Simulation summary

In experiments on Te (P3121), the work function is 4.65 eV (photoelectric). We ran DFT-PBEsol on a (0001)-oriented trigonal tellurium surface (space group P3121, trigonal) (7.9 Å film) and found that its workfunction is 4.96 eV. When S (Fddd) is measured, the work function is 5.4 eV. When a (11-20)-oriented surface of elemental sulfur (S) (space group Pm-3m, cubic) (5.3 Å film) is calculated with DFT-PBEsol, the workfunction is 5.24 eV. We ran DFT-PBE on the (010) surface of PtNiSi2 (space group Pmc21) (17.6 Å film) and found that its workfunction is 4.70 eV. When a sheet of 1T-PtSe2 (space group P-3m1) (4 layers) is calculated with PBE+D3(BJ), the workfunction is 4.75 eV.